First-principles data

| Compound | Space group | Theory | Remark | ΔH_mix relative to RuCo2Ni2Al5 (Amm2) and RuCo2Pt2Al5 (Amm2) [meV per atom] |
|---|---|---|---|---|
| RuCo2NiPtAl5 | Amm2, no. 38 | HSE06 | doubtful: it includes the strain energy of another functional's geometry | 39.90 |